## monoclinic Re₂RbO₂F₉ in P2/c, monoclinic
r2SCAN+rVV10 results
calculated E_gap: 1.65 eV

## monoclinic In₂SrF₆ in C2/c, monoclinic
DFT-r2SCAN results
calculated E_gap: 3.18 eV

## monoclinic PtZnLa₂O₆ in C2/m, monoclinic
DFT-HSE06 results
calculated E_gap: 3.36 eV

## K3Sr(PO4)2 in C2/m
DFT-HSE06 results
calculated E_gap: 1.93 eV

## Ru(HF2)F3 in C2/c
DFT-HSE06 results
calculated E_gap: 3.32 eV

## monoclinic UYSr₂O₆ in P2₁/c, monoclinic
DFT-HSE06 results
calculated E_gap: 3.96 eV

## Sr5As3F in I4/mcm
DFT-HSE06 results
calculated E_gap: 1.45 eV

## monoclinic RuHCl₆ in C2/m, monoclinic
DFT-HSE06 results
calculated E_gap: 1.47 eV

## trigonal Ta₂TiTe₄Se₂ in P3m1, trigonal
r2SCAN+rVV10 results
calculated E_gap: 0.00 eV

## monoclinic Mo₄WCu₅Sr₁₀O₃₀ in C2/m, monoclinic
r2SCAN+U results
calculated E_gap: 1.91 eV

## Zn2AlO2N in Cmc21
GW (G₀W₀@r2SCAN) results
calculated E_gap: 3.88 eV

## Na3LiZr2O6 in C2/m
DFT-HSE06 results
calculated E_gap: 6.07 eV

## monoclinic Sc₄BBr₅ in C2/m, monoclinic
DFT-r2SCAN results
calculated E_gap: 0.00 eV

## Cr3Co2Ga2 in R3m
DFT-HSE06 results
calculated E_gap: 0.00 eV

## monoclinic SiSe₂ in P2₁/c, monoclinic
DFT-HSE06 results
calculated E_gap: 3.25 eV
experiment: SiSe2 (phase not stated): band gap 2.4 eV

## TaRu2Rh in P4/mmm
DFT-HSE06 results
calculated E_gap: 0.00 eV

## orthorhombic VBaS₃ in Cmc2₁, orthorhombic
GW (G₀W₀@r2SCAN) results
calculated E_gap: 1.03 eV

## triclinic C₁₉H₁₅N₂P in P1̄, triclinic
DFT-HSE06 results
calculated E_gap: 3.70 eV

## orthorhombic LiFr₂AsS₄ in Cmc2₁, orthorhombic
r2SCAN+rVV10 results
calculated E_gap: 2.25 eV

## monoclinic MoSrBa₂O₆ in C2/m, monoclinic
DFT-HSE06 results
calculated E_gap: 3.53 eV

## monoclinic YbBr₃ in C2/m, monoclinic
DFT-HSE06 results
calculated E_gap: 2.48 eV

## monoclinic TaAm₂CrO₆ in C2/m, monoclinic
r2SCAN+U results
calculated E_gap: 0.00 eV

## monoclinic AuAg₂FrS₂ in C2/m, monoclinic
r2SCAN+rVV10 results
calculated E_gap: 1.96 eV

## triclinic V₅MgO₁₂ in P1, triclinic
DFT-HSE06 results
calculated E_gap: 1.70 eV